Simulation summary

At the GGA-PBE level, Cu₄In₃GaO₈ (P2/m, No. 10) (at 12 GPa) (remark: doubtful) shows a hole mass (harmonic mean over directions) of 1.161 m_e.
According to PBE+D4, Sb₄S₂TeSeI₄ (Pm, No. 6) (+1.2% shear strain between [010] and [100]) has a hole mass (harmonic mean over directions) of 1.758 m_e, an energy relative to the unstrained cell of 0.086 meV/atom and a shear stress of 0.074 GPa.
At the TPSS level, Ga₃AlIn₂N₆ (P31m, No. 157) shows a hole mass (harmonic mean over directions) of 0.363 m_e.
Experimentally, unstrained Cu2O (Pn-3m) has a hole mass of 0.7 m_e. According to LDA, cuprite (Cu₂O) (-1.2% biaxial strain in the (001) plane) has a hole mass (harmonic mean over directions) of 0.319 m_e, an energy relative to the unstrained cell of 0.482 meV/atom and a mean in-plane stress, positive in tension of -0.487 GPa.
According to GGA-PBEsol, Al₅InSb₆ (P31m, No. 157) has a hole mass (harmonic mean over directions) of 0.180 m_e.
At the GGA-PBE level, LaYH6O6 (P-6) (-2.4% biaxial strain in the (0001) plane) shows a hole mass (harmonic mean over directions) of 1.015 m_e.
According to WC, InAlO3 (C2/m) (+4.5% uniaxial strain along [001], other dimensions held) (remark: doubtful) has a hole mass (harmonic mean over directions) of 3.158 m_e.
According to mBJ, beta-LiGaO₂ (+1% biaxial strain in the (010) plane) has a hole mass (harmonic mean over directions) of 1.652 m_e.
According to GGA-PBEsol, SnSi₅C₆ (Cm, No. 8) (-1.2% biaxial strain in the (001) plane) has a hole mass (harmonic mean over directions) of 0.744 m_e, an energy relative to the unstrained cell of 4.801 meV/atom and a mean in-plane stress, positive in tension of -5.639 GPa.
At the GGA-PBE level, Mg₃Zn₅SSe₇ (Pm, No. 6) (+3% biaxial strain in the (010) plane) shows a hole mass (harmonic mean over directions) of 0.304 m_e, an energy relative to the unstrained cell of 12.87 meV/atom and a mean in-plane stress, positive in tension of 2.845 GPa.
According to LDA, Cd₅SeTe₄ (I4̄, No. 82) (+3% uniaxial strain along [110]) has a hole mass (harmonic mean over directions) of 0.110 m_e, an energy relative to the unstrained cell of 3.025 meV/atom and a uniaxial stress, positive in tension of 1.022 GPa.
At the PW91 level, tetragonal WO₃ (P4/nmm, No. 129) (remark: doubtful) shows a hole mass (harmonic mean over directions) of 1.679 m_e.
At the GGA-PBE level, KPbCO₃F (P6̄m2, No. 187) shows a hole mass (harmonic mean over directions) of 0.728 m_e.
According to LDA, Cd₃F₂Br₂Cl₂ (Fmmm, No. 69) (+0.5% uniaxial strain along [001]) (remark: doubtful) has a hole mass (harmonic mean over directions) of 0.678 m_e.
According to GGA-PBE, Mg₅ZnO₆ (C2/m, No. 12) (+1% biaxial strain in the (001) plane) (remark: doubtful) has a hole mass (harmonic mean over directions) of 1.624 m_e.
According to SCAN, SrPbZr2O6 (Pmm2) (at 2.5 GPa) (remark: doubtful) has a hole mass (harmonic mean over directions) of 1.855 m_e.
At the GGA-PBE level, Pb₄Sn₂P₂O₁₃ (Imm2, No. 44) shows a hole mass (harmonic mean over directions) of 0.866 m_e.
At the GGA-PBEsol level, CdMnZnS3 (Imm2) (-1.5% biaxial strain in the (001) plane) (remark: doubtful) shows a hole mass (harmonic mean over directions) of 2.766 m_e.
At the GGA-PBEsol level, PbSi₂C₃ (P6₃mc, No. 186) (+3% biaxial strain in the (11-20) plane, other dimensions held) (remark: doubtful: the gap is so narrow that the bands may be inverted) shows a hole mass (harmonic mean over directions) of 0.389 m_e.
At the GGA-PBE level, Sr₆SiGeO₂ (Pmma, No. 51) (+0.8% biaxial strain in the (001) plane) (remark: doubtful: the gap is so narrow that the bands may be inverted) shows a hole mass (harmonic mean over directions) of 0.104 m_e.
According to PBE+D3(BJ), Sr₂MgSn₂O₇ (P4̄2₁m, No. 113) (remark: doubtful) has a hole mass (harmonic mean over directions) of 4.881 m_e.
At the GGA-PBEsol level, Cd₅SSe₂Te₂ (Imm2, No. 44) shows a hole mass (harmonic mean over directions) of 0.134 m_e.
According to GGA-PBEsol, orthorhombic ZnSiN₂ (Pna2₁, No. 33) (+1% biaxial strain in the (001) plane, other dimensions held) has a hole mass (harmonic mean over directions) of 1.143 m_e, an energy relative to the unstrained cell of 2.769 meV/atom and a mean in-plane stress, positive in tension of 4.885 GPa.
At the r²SCAN level, In₄As₃P (P4̄3m, No. 215) shows a hole mass (harmonic mean over directions) of 0.059 m_e.